Calculated properties

crystal; symmetry; system; method; remark; highest zone-center phonon frequency [cm-1]
Ba₂Sn₃O₈; C2/m, no. 12; +1.5% (001) biaxial strain; PBEsol; without LO-TO splitting; 592
PtPdAgIn; Pmmm, no. 47; -; r2SCAN; without LO-TO splitting; 186
InAl₂SbAs₂; Immm, no. 71; -; LDA; without LO-TO splitting; 252
SrCaI₄; P2/m, no. 10; -; SevenNet-0+D3(BJ) (machine-learned potential); without LO-TO splitting; 170
PbHg2ZnSe4; Pm; -; PBEsol; without LO-TO splitting; 208
Ag₄CuAl₅; P6̄m2, no. 187; -; MACE-MPA-0 (machine-learned potential); without LO-TO splitting; 271
SrLaAg₂Ga₂; P3̄m1, no. 164; -; HSE06; without LO-TO splitting; 153
Pb6SSeTe4; P3m1; -; rVV10; without LO-TO splitting; 181
CaTiPt₂Sn; I4̄m2, no. 119; -; PBEsol; without LO-TO splitting; 243
BaMgCuAs₂; I4̄m2, no. 119; -; PBEsol; without LO-TO splitting; 298
VMnFeSn; F4̄3m, no. 216; -; r2SCAN; "doubtful: a missing or small moment may come from starting with too little spin, or none; without LO-TO splitting"; 297
Ag2CuAsS4; I-4; -; PBEsol; without LO-TO splitting; 340